Simulation summary

mTASK gives tetragonal CdGeSe₄Zn (I-4) a calculated E_g (direct) of 2.973 eV.
HSE gives rhombohedral ordered In₀.₅Ga₂.₅BP₄ (R3m) a calculated E_g (direct) of 0.780 eV and a harmonic average of the effective mass of holes over crystal directions of 0.359 m_e.
DD-r2SCANH gives vacancy-ordered double perovskite cesium hexabromotitanate (with the lattice vectors of Cs₂ZrBr₆) a calculated E_g (direct) of 4.163 eV.
HSE predicts that cubic O₃RaZr (Pm-3m) has a calculated E_g (direct) of 4.839 eV.
DD-RSH-CAM gives trigonal ordered InP₀.₇₅As₀.₂₅ (P3m1) (ε_[0001] = +0.8%, uniaxial) a calculated E_g (direct) of 1.000 eV.
r²SCAN gives NaHI2 (I4/mcm) a calculated E_g (direct) of 3.913 eV.
GGA-PBEsol gives trigonal AsGa₃P₂ (P3m1) a calculated E_g (direct) of 1.176 eV.
HSE gives rhombohedral Al₂MgO₆Sn (R3) a calculated E_g (direct) of 5.228 eV.
HISS+SOC gives ilmenite-type calcium metaplumbate a calculated E_g (direct) of 4.072 eV and a harmonic average of the effective mass of holes over crystal directions of 2.733 m_e.
DD-RSH-CAM predicts that tetragonal ordered K₂S₀.₅Se₀.₅ (P4/mmm) has a calculated E_g (direct) of 4.326 eV.
HSEsol gives tetragonal As₂NaTa (I-42d) a calculated E_g (direct) of 1.390 eV.
optB88-vdW gives MgPb2I6 (C2/m) (+1.5% uniaxial strain along [010]) a calculated E_g (direct) of 2.635 eV.
ωB97X gives rhombohedral N₉Sb (R-3) a calculated E_g (direct) of 8.145 eV.
HSE gives cubic HgRb₂Te (Fm-3m) a calculated E_g (direct) of 2.561 eV.
HSE03 gives monoclinic I₃PZn₃ (Pm) (ε_[100] = -2.4%, uniaxial) a calculated E_g (direct) of 2.836 eV.
GGA-PBEsol predicts that orthorhombic AgCl₄H₂Rb (I222) has a calculated E_g (direct) of 3.443 eV.